Calculated properties

Q: What does ωB97M-V/C-PCM//B3LYP-D4 give for the aqueous cleavage of the Si-H bond of Si-H on the dimer of a nine-atom cage cut from Si(100) and capped with H (a cluster model of silicon) by OH⁻ (3 further explicit waters, etchant at 1 mol/L, associative path) (remark: this method missed its lab check; in ωB97M-V/SMD it lies below a neighboring minimum, so is no barrier from that side)?
A: The free energy of the H-transfer transition state TS3 relative to the isolated reactants at 25 °C is 60.5 kJ/mol.

Task: estimate the transition-state theory with Eckart tunneling on ωB97M-V//ωB97X-D3(BJ) result for the protolytic ligand substitution of Zn(C2H5)2(g) with HN(CH3)2(g) that produces Zn(N(CH3)2)(C2H5)(g) and releases C2H6(g) (remark: this method missed its lab check on rates).
Answer: log10 rate constant (cm3 molecule-1 s-1, 100 °C, high-P limit) -27.2, log10 rate constant (cm3 molecule-1 s-1, 200 °C, high-P limit) -24.7, log10 rate constant (cm3 molecule-1 s-1, 300 °C, high-P limit) -23.0 and log10 rate constant (cm3 molecule-1 s-1, 400 °C, high-P limit) -21.8

Q: What does r²SCAN+rVV10 give for one K atom on free-standing monolayer 1H-MoTe2 with O in place of one Te of the upper face (at the transition state for passing through)?
A: The out-of-plane position relative to the sheet centre plane is -1.66 Å, the net atomic charge of K from Bader analysis is 0.72 e, the Hirshfeld spin moment of K is 0.01 Bohr magnetons, the total spin moment of the cell is 1 Bohr magnetons, the closest K–O distance is 2.68 Å and the closest K–Te distance is 2.85 Å.

Q: What does DFT (r2SCAN) give for a gadolinium substitutional on indium (GdIn) in GaInO4Zn (R3m)?
A: The Q_Bader(Gd), q = 0 is 2.21 e.

Task: estimate the transition-state theory on r²SCAN+rVV10 result for the reaction O-[C3H9Si]* + Si2Cl6 → O-Si(SiCl3)Cl2* + [C3H9Si]Cl at a full inhibitor layer of (dimethylamino)trimethylsilane (bound by SiMe3(NMe2) + H* → SiC3H9* + C2H7N; 2.8 per nm²), less one molecule per cell, on a-SiO2 slab with 4.1 surface OH per nm² (1.45 nm² supercell, gas pressure 10 Pa) (remark: not checked against measurements; a higher saddle may lie on the way; one patch of a glass that a learned potential made; the slab has a lower form; with estimated vibrations).
Answer: log10 of the site-normalized net reaction rate in s⁻¹ at 250 °C, with competing channels neglected -20.5, log10 of the site-normalized net reaction rate in s⁻¹ at 400 °C, with competing channels neglected -16.3 and log10 of the site-normalized net reaction rate in s⁻¹ at 550 °C, with competing channels neglected -13.5

Task: estimate the ωB97M-V//ωB97X-D3(BJ) result for the reaction NbOCl3(g) → NbOCl2(g) + Cl(g) (remark: not checked against measurements).
Answer: energy required to break the bond at T = 0 K 4.40 eV

Q: What does r²SCAN+rVV10 give for SF4 adsorbed on bare TiSi2(001), Strukturbericht type C54 (coverage 0.64 per nm², reacted: split into S (on Si and Ti), 3 × F (on Ti) and F (on Si and Ti), 4 S-F bonds opened) (remark: not checked against measurements; the thin slab distorts; the surface is metastable, as it has a lower form)?
A: The energy change on reactive adsorption of the gas-phase molecule (negative if exothermic) is -12.44 eV.

Q: What does LAK + Boltzmann transport with a constant mean free path give for Ni2P4Sr (Fddd) (r²SCAN geometry, a < b < c setting) (remark: not checked against measurements)?
A: The [ρ(B) − ρ(0)]/ρ(0) (orbital, B ⊥ J, mean of three axes, Bλ = 100 T nm) is 2.0 %, the [ρ(B) − ρ(0)]/ρ(0) (orbital, B ⊥ J, mean of three axes, Bλ = 1000 T nm) is 57 %, the three-axis-averaged longitudinal orbital magnetoresistance at Bλ = 100 T·nm is 0.70 % and the three-axis-averaged longitudinal orbital magnetoresistance at Bλ = 1000 T·nm is 17 %.

Q: What does a collision-limit estimate on ωB97M(2)//PBE0-D3(BJ) give for the gas-phase reaction AlCl2(OiPr) → AlCl2 + OiPr (remark: not checked against measurements)?
A: The log₁₀ of the upper-bound high-pressure-limit rate coefficient in s⁻¹ at 200 °C is -33.2, the log₁₀ of the upper-bound high-pressure-limit rate coefficient in s⁻¹ at 300 °C is -24.0 and the log₁₀ of the upper-bound high-pressure-limit rate coefficient in s⁻¹ at 400 °C is -17.5.

Q: What does rev-vdW-DF2 give for the reaction Ta(CO)4* → Ta(CO)3* + CO* on N-terminated ε-TaN(10-11)?
A: The Ta-C bond length in the transition state (breaking bond) is 2.67 Å, the abs(ν_imag) at the TS, rigid slab is 82 1/cm, the Q_ads^TS (Bader, net) is -1.68 e and the ΔE_ZPE‡ for the forward reaction is -0.03 eV.

Q: What does r²SCAN+rVV10 give for a free-standing rock-salt (Fm-3m) ZnO(100) slab with 4 cation layers (adsorbate-free) (remark: not checked against measurements)?
A: The mean cation–O bond length for 5-coordinate O at the surface is 2.13 Å and the mean Bader charge of 5-coordinate oxygen at the surface is -1.29 e.

Task: estimate the r²SCAN+rVV10//rev-vdW-DF2 result for Rh(cyclo[CH2CH2CHCHCH2CHCHCH])Cp adsorbed on Rh(211) (remark: the same calculation in rev-vdW-DF2 missed its lab check; some starts fell apart, so it may be short-lived; the slab's lower magnetic state isn't used).
Answer: ΔE_f (vs. Rh(s), CH4(g), H2(g)) 11.19 eV

Q: What does rev-vdW-DF2 give for 1T-SnS2 (monolayer, free-standing), defect: F adatom?
A: The q at E_F = E_VBM + E_g/2 is 1 e.

Task: estimate the r²SCAN+rVV10//rev-vdW-DF2 result for the reaction OOH* → OH* + O* on Ir(111) (remark: the same calculation in rev-vdW-DF2 missed its lab check; no saddle was found on the path).
Answer: barrier along the proposed path, relative to the adsorbed reactant 0.00 eV

Task: estimate the r²SCAN+rVV10 result for amorphous Si3N4 with NH2 and NH (rearranged, 3.4 HF adsorbed per nm²) (lateral cell area of 1.16 nm²) (remark: a rebuilt layer, which a real surface needn't reach; from a provisional projection; one patch of a glass that a learned potential made).
Answer: average H–N ICOHP of added H bonded to 1 N -8.99 eV and mean ICOBI per H–N bond, added H with 1 N neighbors 0.85

Q: What does r²SCAN+rVV10 give for the reaction H* + H* → H2(g) (recombinative desorption) at two neighbouring top atoms (Sc-H and Ga-H) on H-terminated GaN(0001) (H on 3 of every 4 surface atoms, 1.05 nm² slab cell)?
A: The d(H–H) at the TS (bond formed) is 1.05 Å, the transition-state interatomic distance of the Sc–H bond broken in the reaction is 1.96 Å, the transition-state interatomic distance of the Ga–H bond broken in the reaction is 1.95 Å and the minimum possible magnitude of the imaginary frequency at the saddle point is 713 1/cm.

Task: estimate the r²SCAN+rVV10+SOC result for La_Mo in free-standing monolayer 2H-MoS2 (remark: such values missed their lab check).
Answer: double acceptor level (-/2-) above E_v 1.78 eV, double acceptor level (-/2-) below E_c -0.05 eV and absolute (-1/-2) transition level (vacuum level = 0) -4.35 eV

Q: What does RPBE + dilute-defect thermodynamics give for a zirconium-site vacancy (VZr) in SiZr (Cmcm) (remark: the same calculation in r2SCAN missed its lab check on diffusion in compounds)?
A: The effective defect formation energy E_f,eff from the local Arrhenius slope of concentration at 300 °C, stoichiometric compound is 2.10 eV, the effective defect formation energy E_f,eff from the local Arrhenius slope of concentration at 300 °C, off-stoichiometric with 0.2 at.% excess Si is 0.66 eV and the effective defect formation energy E_f,eff from the local Arrhenius slope of concentration at 300 °C, off-stoichiometric with 0.2 at.% excess Zr is 4.20 eV.

Task: estimate the hybrid DFT (HSE06) result for H_i near the a-HfO2/a-SiO2 interface (site in a-SiO2 at 0.4 Å from interface no. 2, bound to 1 O in the +1 state and to 1 Si in the -1 state, Fermi energy at the a-HfO2 valence band edge, vs. H2 molecules) (remark: one site in one model; the H stays a proton, with its electrons on the stack's own atoms; not checked against measurements).
Answer: E_f (q = 0) 1.76 eV

Task: estimate the r²SCAN ΔSCF on r²SCAN+rVV10 geometries result for a C atom (in C2H6Al; bonded to 3 H and Al, and to Si of the surface) of reacted AlMe3 (split into C2H6Al (on Ge and Si) and CH3 (on Si)) on clean, dimerized Si0.5Ge0.5(100) with p(2x2) dimer buckling (coverage 0.82 × 10¹⁴ cm⁻²) (remark: its lab check passed, but had no case like this; one random arrangement of the alloy; other products may be lower).
Answer: C 1s core-level binding energy (CLBE, from the surface's pre-adsorption vacuum level, aligned to one measured peak) 289.99 eV

Q: What does LAK ΔSCF on r²SCAN geometries give for an N atom (bonded to 5 Ti at 1.98 to 2.35 Å; 2.5 Å from the defect's centre; in the electrode's outer plane) at interstitial N (1.7 Å into the monoclinic HfO2(010) from the electrode's outer plane) in a stack of (010)-oriented monoclinic HfO2 between two (001)-oriented TiN electrodes with O added at an areal density of 3.7 nm⁻² (remark: atoms' shifts narrowly missed their lab check; one small model of the interface; includes a wider rearrangement of the stack)?
A: The N 1s BE shift vs. the same atom without the defect is -0.32 eV.

Task: estimate the DFT (PBEsol) result for the 180° domain wall on (21-30) in wurtzite AlN (an IDB* with a kink every 2½ cells, whose step moves those kinks, at +2% biaxial strain across the polar axis) (remark: not checked against measurements).
Answer: domain wall formation energy (DWE) 257.5 mJ/m², areal energy barrier for rigid domain-wall motion by one step 145.8 mJ/m² and polarisation change across the domain wall 247.8 μC/cm2

Task: estimate the r²SCAN ΔSCF on HSE06 geometries result for a Ga atom (bonded to 6 O at 1.91 to 2.23 Å; 3.9 Å into the β-Ga2O3 from the interface) in a stack of amorphous SiO2 on β-Ga2O3(001) (remark: atoms' shifts narrowly missed their lab check; one small model of the interface).
Answer: Ga 2p BE shift vs. the mean BE inside β-Ga2O3 -0.04 eV

Q: What does PBEsol + transition-state theory with r²SCAN vibrations give for Pt-Al divacancy in Pt2Al3 (P-3m1) (remark: the same calculation in r2SCAN missed its lab check on diffusion in compounds; a lower path may exist; an unusually large prefactor, for which the harmonic approximation is untested)?
A: The log₁₀ of the defect's own diffusivity parallel to c (cm²/s, not multiplied by defect concentration) at 300 °C is -18.8.

Q: What does r²SCAN + harmonic transition-state theory give for a Si dangling bond (three O back bonds) near the SiO2/Si(001) interface (model 3) (3.6 Å into the amorphous SiO2 from interface 2, total charge 0, reaction: Si• + HCl → Si-Cl + H) (remark: one path at one site in one model; the released atom ends up bonded, not free; only H's modes are counted, with one too many at the saddle; no tunnelling; not checked against measurements)?
A: The forward H/D kinetic isotope effect at 125 °C is 0.7 and the forward H/D kinetic isotope effect at 400 °C is 0.8.

Q: What does hybrid DFT (HSE06) give for N on O's site in amorphous In-Zn oxide (In:Zn = 5:1) (at an O site originally bonded to Zn at 1.97 Å, Zn at 2.01 Å, In at 2.16 Å, In at 2.18 Å) (remark: a learned potential made the glass; not checked against measurements, and a related check on crystals missed; the RPA puts such levels lower in energy; one site in one model)?
A: The transition level (+/-) below E_c is 0.32 eV.

Q: What does hybrid DFT (HSE06) give for a bromine substitutional on oxygen (BrO) in c-In2O3 (remark: a further charge may be stable; this method missed its lab check)?
A: The most positive thermodynamically stable charge state is 1 e and the lowest charge state that is stable is 0.00 e.

Q: What does HSE06 ΔSCF on r²SCAN+rVV10 geometries give for a C atom (in C2H5O; bonded to 2 H, O and C) of reacted Si(OEt)4 (split into C6H15O3Si (on Si) and C2H5O (on Si)) on adsorbate-free Si(100) with buckled Si-Si dimers in a p(2×2) arrangement (coverage 0.85 × 10¹⁴ cm⁻²) (remark: not checked against measurements; other products may be lower)?
A: The core-level C 1s binding-energy shift (relative to C bonded to 2 H, O and C in gaseous Si(OEt)4) is -0.43 eV.

Q: What does HSE06 on r²SCAN geometries give for an O atom (bonded to 4 Zn; 3.58 Å from the defect) at an O vacancy (charge 0; the missing O was bonded to 1 In and 3 Zn; nearest metals Zn at 1.6 Å, Zn at 1.7 Å, In at 2.2 Å, Zn at 2.6 Å and Zn at 3.1 Å) in amorphous In-Zn-O with In:Zn = 1:5 (remark: such values missed their lab check; a learned potential made the glass)?
A: The oxygen-17 quadrupolar coupling C_Q is 2.84 MHz.

Q: What does PBE0-D3(BJ)//ωB97X-D3(BJ) give for the gas-phase dissociation CF3CF=CH2 → CF3 + CH2=CF (parent molecule: 2,3,3,3-tetrafluoropropene) (remark: not checked against measurements)?
A: The energy required to break the bond at T = 0 K is 4.39 eV.

Q: What does r²SCAN-D4//ωB97X-D3(BJ) give for the gas-phase dissociative electron attachment e⁻ + MoMe(CO)3 → MoMe(CO)2⁻ + CO (remark: not checked against measurements; a ground state's spin is unsure)?
A: The minimum energy thermochemically required for the reaction at 0 K is 0.42 eV.

Task: estimate the r²SCAN on r²SCAN+rVV10 geometries result for a free-standing HfO2 slab (parent phase: polar orthorhombic Pca21, orientation: (011), cation layers: 8) (polarized along c, with OH⁻ and H⁺ bound to the positive and negative surfaces respectively, each at a coverage of 1 per 37 Å²) (remark: not checked against measurements; rough, as the bare film leaves this phase).
Answer: reaction energy ΔE per +/− charge pair deposited on the surfaces of the adsorbate-free slab, with H2O as reactant (negative if downhill) -1.200 eV